First-principles data

With rev-vdW-DF2, we obtain for the step in which adsorbed Ir(C2H5)(CO)3 and adsorbed H react to give adsorbed Ir(CO)3 and adsorbed C2H6 on Ir(111) (remark: this method missed its lab check; a ligand is bound by another atom than usual; the barrier may be far too high, as the path may not begin at the reactant's lowest pose; only an estimate, as no saddle converged) an ETS − EIS, with the reactants adsorbed separately as the initial state of 1.18 eV.
Calculations on the reaction cyclo[CCHCHCHCHCH]* + O* → cyclo[CCCHCHCHCH]* + OH* on Ru(0001) with optB88-vdW//rev-vdW-DF2 (remark: the same calculation in rev-vdW-DF2 missed its lab check) yield an ETS − EIS, with the reactants adsorbed separately as the initial state of 1.76 eV.
Calculations on the reaction N(CH3)2* + O* → CH3NCH2* + OH* on Mo(110) with RPBE//rev-vdW-DF2 (remark: a lower path, on which other bonds change too, may exist) yield an ETS − EIS, with the reactants adsorbed separately as the initial state of 1.44 eV.
With rev-vdW-DF2, we obtain for the step in which adsorbed NH3 and adsorbed F react to give adsorbed NH2 and adsorbed HF on Rh(211) (remark: this method missed its lab check; a lower minimum lies just before the saddle) an ETS − EIS, with the reactants adsorbed separately as the initial state of 0.71 eV.